Simulation summary

formula, symmetry, case, method, calculated VBM–CBM gap [eV], experiment
TaPt2S2Se4, P3m1, +2% strain applied along the [11-20] axis, rev-vdW-DF2, 0.00, -
Chevrel-phase Mo3S4, -, -2.25% strain applied along the [1-100] axis, BEEF-vdW, 0.00, "unstrained Mo3S4 (Mo6PbS8 type, R-3): band gap = 0 eV (a metal, no gap)"
intermetallic Pd12AuSn3, P4/mmm, -, SOGGA, 0.00, -
CdCrSi4O10, P4/ncc, -, HISS, 4.85, -
In7GaP2As6, Pmm2, -, LDA, 0.00, -
MgGeS3, Pnma, -, SG4, 0.36, -
ScCo5, P6/mmm, on the lattice of YCo5, PBEsol, 0.00, -
Cd2Zn2SSe3, P3m1, -, HSE06, 1.97, -
MgCdHg2Se4 (magnesium cadmium mercury selenide), I-42m, (110)-plane biaxial strain: +3%, HSE06, 0.85, -
C6H2F4O2, P21/c, (010)-plane biaxial strain: +1%, DD-RSH-CAM, 6.59, -
Pb4GeS2Se3, R-3m, (11-20)-plane biaxial strain: -1.5%, r2SCAN+rVV10, 0.28, -
ScBiFe2O6 (scandium bismuth iron oxide), R3, magnetic ordering: ferromagnetic, r²SCAN, 0.98, -
K4Au2PBi, Amm2, -, HSE06, 1.53, -
Li2CdSiTe4, I-42m, -0.75% strain applied along the [001] axis, B3LYP, 2.43, -
BaGa2B2Se7, R32, -, HSE06, 2.11, -
GaBiSe2 (gallium bismuth selenide), R-3m, -, r²SCAN, 0.00, -
HgSnSeTe, P63mc, -, HSE06, 0.57, -
CsAs4N3O6, P6/mmm, -, DD-r2SCANH, 5.36, -
Ni2AgSn, Ama2, -, r2SCAN+rVV10, 0.00, -
intermetallic Nb6FeBi2, P-62m, "(11-20)-plane biaxial strain: -4.5%, cell clamped out of plane", HSEsol+SOC, 0.00, -
ordered Ta0.75Nb0.25, Cmcm, shear strain of +1.12% between the [001] and [100] directions, PBEsol, 0.00, -
Zr2WMoS8 (zirconium tungsten molybdenum sulfide), Pmm2, -, r2SCAN+D3(BJ), 0.00, -
PbZn4S3Se2, R3m, -, AM05, 0.77, -
yttrium hexaboride, Pm-3m, (110)-plane biaxial strain: -1%, HSE06, 0.00, -